| crystal | case | theory | remark | initial-state part of the N 1s shift (relative to the substrate's own line) [eV] |
|---|---|---|---|---|
| clean TiN(100) surface | N atom (in C2H6N; bonded to 2 C, and to Ti of the surface) of the adsorbed product of the step Sn(NMe2)4 → Sn(NMe2)3* + NMe2*, at a coverage of 0.86/nm² | r²SCAN ΔSCF on r²SCAN+rVV10 geometries | its lab check passed, but had no case like this; the product may have lower forms | -0.32 |